First-principles data

Compound; Symmetry; System; Functional; Result
CuV2O6; P-1; (110) surface; r²SCAN+U; IP 7.40 eV
NaSrZn6Zr2; R3m, No. 160; -; r²SCAN+rVV10; enthalpy of formation -0.25 eV atom⁻¹
Ni7Ga16TeS32; C2/m; -; r²SCAN+rVV10; theoretical VBM–CBM gap 0.26 eV
AgCl32Cs15I16Pd8; Imm2, No. 44; -; HSEsol; enthalpy of formation -1.18 eV atom⁻¹
BFe3Ga(001) surface; C2/m, No. 12; -; RPBE; RPBE-calculated nitrogen adsorption energy ΔE_N* 0.10 eV
CaGeZr; P4/nmm, No. 129; -; GGA-PBEsol; enthalpy of formation -0.57 eV atom⁻¹
Ag2HgSeSiTe3; Cm, No. 8; -; r²SCAN+rVV10; enthalpy of formation -0.14 eV atom⁻¹
Ca15ScSbO3(SeO3)15; P1; -; r²SCANh; net magnetic moment μ 0.00 μB/atom